Calculated properties

* double perovskite Ca$_2$FeTaO$_6$: r2SCAN+U energy separation to the next valence band of the same spin 0.00 eV
* Ag1 Br4 K2 (P4/mmm, #123): r2SCAN+rVV10 energy separation to the next valence band of the same spin 0.91 eV
* Cu1 F6 Rb2 Zn1 (I4/mmm, #139): r²SCAN energy separation to the next valence band of the same spin 0.39 eV
* RbFeP2O7 (P21/c): r2SCAN+U energy separation to the next valence band of the same spin 0.06 eV
* Ba3 Mg1 O9 W2 (C2, #5): r2SCAN+U energy separation to the next valence band of the same spin 0.13 eV
* Cs5USe5 (C2/m): r2SCAN+rVV10 energy separation to the next valence band of the same spin 0.00 eV
* CoSO4 (Pmn21): r2SCAN+U energy separation to the next valence band of the same spin 0.12 eV
* Pb2TiVO6 (I4mm): r2SCAN+U energy separation to the next valence band of the same spin 0.72 eV